Calculated properties

formula & symmetry & system & method & remark & result & expt. \\
\hline
CoNiGeSi(010) surface & Pmc2$_{1}$ & 5.8 Å film & PBEsol & - & average nearest-neighbour interatomic distance 2.244 Å; separation of the film's two opposite outermost atomic planes 4.508 Å; smallest interatomic separation 2.212 Å & - \\
MgV$_{2}$O$_{6}$ (magnesium metavanadate) & C2/m & (110) face, 13.0 Å film & PBEsol & - & E$_{surf}$ 0.6 J m⁻² & - \\
Se (selenium) & C2 & - & PBE+D3(BJ) & - & Hill shear modulus 19.03 GPa; aggregate Young's modulus Y (VRH) 46.43 GPa; ν$_{H}$ 0.220; polycrystalline longitudinal sound velocity 3.143 km s⁻¹; transverse elastic wave velocity in the polycrystal 1.883 km s⁻¹; elastic Debye temperature θ$_{D}$ 213.8 K & Se (amorphous): Young's modulus = 10 GPa, Poisson's ratio = 0.322 (293 K), longitudinal speed of sound = 1.84 km/s (290 K), transverse speed of sound = 0.96 km/s (290 K); Se (phase not stated): Debye temperature = 150 K (low-temperature value); Se (trigonal gray, P3121): shear modulus = 6.6 GPa (polycrystal) \\
Ga2Al3P2As3 & Imm2 & (100) surface, 4.0 Å film & PBEsol & - & average nearest-neighbour interatomic distance 2.349 Å; separation of the film's two opposite outermost atomic planes 3.644 Å; smallest interatomic separation 2.281 Å & - \\
intermetallic AlW$_{2}$Mo$_{3}$ & Pm & - & LDA & doubtful: it includes the strain energy of another functional's geometry & energy of mixing ΔE$_{mix}$ (reference states: WMo and AlMo, both in space group P2/m) -10.24 meV per atom & - \\
potassium sodium aluminum arsenide K$_{2}$NaAlAs$_{2}$ & Ibam & (010) face, 22.7 Å film & HSE06@PBE & - & theoretical VBM–CBM gap 1.3 eV & - \\
ordered Mg$_{0.5}$Cd$_{0.5}$Se(11-20) surface & R-3m & 3.9 Å film & PBEsol & - & average nearest-neighbour interatomic distance 2.533 Å; separation of the film's two opposite outermost atomic planes 2.405 Å; smallest interatomic separation 2.519 Å & - \\
CdI2-type hafnium diselenide & - & - & SevenNet-0+D3(BJ) (machine-learned potential) & - & mean atomic volume 24 Å³ per atom & - \\
ordered W$_{0.5}$Mo$_{0.5}$S$_{0.5}$Se$_{1.5}$ & P3m1 & In substituting for Mo, 1 in 4 & LDA & doubtful & net spin magnetic moment per cell 0.003 Bohr magnetons; maximum spin magnetic moment on a single atom 0.000 Bohr magnetons & - \\
CoNiSi4 & C2/m & (001) surface, 6.4 Å film & PET-OMat-S (machine-learned potential) & - & E$_{surf}$ 1.6 J m⁻² & - \\
Th4As3P & Im-3m & - & r²SCAN & - & crystal density 10.28 g/cm^3; average nearest-neighbour interatomic distance 3.143 Å; lattice parameter a 7.258 Å; mean nearest-neighbour (NN) distance of phosphorus for a coordination number of 8 3.143 Å; mean nearest-neighbour (NN) distance of arsenic for a coordination number of 8 3.143 Å & - \\
Sc$_{2}$BC$_{2}$ & - & (110)-cut slab, about 9 Å thick & PBEsol & - & theoretical VBM–CBM gap 0.0 eV & - \\
ordered Sn$_{0.3}$Ge$_{0.4}$Si$_{0.3}$ & Cm & neutral Ge-on-Sn antisite (site 2 of 3), 30-atom cell & HSEsol & - & theoretical maximum gap around the Fermi energy 0.820 eV; theoretical energy gap between occupied and unoccupied states 0.820 eV & - \\
gallium aluminum arsenide GaAl$_{5}$As$_{6}$ & Pmm2 & Ge substituting for As (site 3 of 4), 1 in 24 & PBE & doubtful: it includes the strain energy of another functional's geometry & substitution energy E$_{sub}$ 1.5 eV & - \\
Ca2CuO2Br2 & - & neutral Ca vacancy in a sheet, 28-atom cell & r²SCAN & doubtful & N(E) within ~0.4 eV of E$_{F}$ 0.230 states/eV per atom & - \\
LiAg2Br3 & Cmmm & - & WC & - & Hill shear modulus 12.61 GPa; aggregate Young's modulus Y (VRH) 34.45 GPa; ν$_{H}$ 0.366; polycrystalline longitudinal sound velocity 3.254 km s⁻¹; transverse elastic wave velocity in the polycrystal 1.496 km s⁻¹ & - \\
cadmium nickel oxide CdNiO$_{2}$ & P3m1 & (11-20) face, 9.8 Å film & LDA & - & electron work function 4.8 eV & - \\
BiSbSeTe$_{2}$ & - & Si substituting for Sb in a sheet, 1 in 4 & PW91 & doubtful: the moment doesn't fit the electron count, so bands are partly filled on this k-mesh & net spin magnetic moment per cell 0.778 Bohr magnetons; maximum spin magnetic moment on a single atom 0.134 Bohr magnetons & - \\
ordered AlP$_{0.25}$As$_{0.5}$Sb$_{0.25}$ & P-42m & - & GFN1-xTB (tight binding) & - & stiffness matrix element C44 35.77 GPa; highest phonon frequency at q = 0 for the cell used in the calculation 391.5 1/cm; ν$_{H}$ 0.339; calculated Vickers hardness (empirical relation) 3.831 GPa; polycrystalline longitudinal sound velocity 5.227 km s⁻¹; transverse elastic wave velocity in the polycrystal 2.581 km s⁻¹ & - \\
ordered Ba$_{0.5}$Ca$_{0.5}$Si$_{2}$(110) surface & C222$_{1}$ & 6.5 Å film & PBE & - & theoretical VBM–CBM gap 0.0 eV & - \\
ordered Zn$_{0.5}$Hg$_{0.5}$S$_{0.75}$Se$_{0.25}$ & Pmm2 & neutral vacant S site (site 2 of 2), 32-atom cell, from the pure elements & PBE & - & formation energy 1.3 eV & - \\
Ga$_{2}$NAs & P3m1 & - & PBE & - & lattice parameter a 3.629 Å; lattice parameter c 6.099 Å & - \\
Ga2CS & P3m1 & neutral Ga vacancy (3-fold site), under +2% of biaxial strain in the (0001) plane (on the ordered crystal's own axes), 36-atom cell & HSE06+D3(BJ) & - & theoretical energy gap between occupied and unoccupied states 1.262 eV; maximum spin magnetic moment on a single atom 0.139 Bohr magnetons & - \\
BiCuSeO & P4/nmm & (100) surface, 3.9 Å film & PBE+D4 & - & IP 3.6 eV & - \\
MgO & Fm-3m & (001) surface, 8.4 Å film & r²SCAN & - & EA 1.2 eV & MgO (rocksalt, Fm-3m): electron affinity = 0.85 eV (300 K) \\
L12 PtNi$_{3}$ & Pm-3m & neutral interstitial C atom, 32-atom cell & PBE & - & N(E) within ~0.4 eV of E$_{F}$ 1.460 states/eV per atom; spin polarisation in the vicinity of the Fermi level -44.88 %; net spin magnetic moment per cell 15.07 Bohr magnetons; maximum spin magnetic moment on a single atom 0.693 Bohr magnetons & - \\
FePd (iron palladium) & R-3m & (11-20) face, 4.0 Å film & PBE & - & magnetization M 1.7 Bohr magnetons per atom & - \\
ordered Al$_{1.5}$Ga$_{0.5}$O$_{3}$ & R3 & neutral Ga-on-Al antisite (site 2 of 3), 40-atom cell, from the pure elements & PBEsol & - & formation energy 3.1 eV & - \\
WMo2 & Fmmm & (001) surface, 20.2 Å film & PBE & - & N(E) within ~0.2 eV of E$_{F}$ 0.731 states/eV per atom & - \\
alpha-hafnium(10-10) surface & - & 5.5 Å film & rev-vdW-DF2 & doubtful: it includes the strain energy of another functional's geometry & E$_{surf}$ 2.1 J m⁻² & - \\
ordered Ta$_{0.75}$Nb$_{0.25}$C & Pm-3m & - & PBE & - & mean atomic volume 11 Å³ per atom & - \\
γ-InSe & R3m & sheet, 2 layers & rev-vdW-DF2 & - & IP 5.8 eV & - \\